Compound	Space group	Functional	Result
Cu<sub>2</sub>MnAl Heusler alloy	No. 225	r2SCAN meta-GGA	mean Bader basin volume (Cu) 15.8 Å³; mean Bader basin volume (Mn) 11.7 Å³; mean Bader basin volume (Al) 8.2 Å³
copper tin sulfide Cu<sub>5</sub>Sn<sub>2</sub>S<sub>7</sub>	No. 9	r2SCAN meta-GGA	mean Bader basin volume (Cu) 13.6 Å³; mean Bader basin volume (Sn) 18.6 Å³; mean Bader basin volume (S) 24.0 Å³
Pt<sub>7</sub>Ag<sub>4</sub> intermetallic	No. 8	r2SCAN meta-GGA	mean Bader basin volume (Pt) 16.7 Å³; mean Bader basin volume (Ag) 14.5 Å³
Y<sub>3</sub>RhPt<sub>2</sub>In<sub>2</sub>Sn	No. 38	r2SCAN meta-GGA	mean Bader basin volume (Y) 15.2 Å³; mean Bader basin volume (Rh) 22.3 Å³; mean Bader basin volume (Pt) 28.7 Å³; mean Bader basin volume (In) 22.1 Å³; mean Bader basin volume (Sn) 23.2 Å³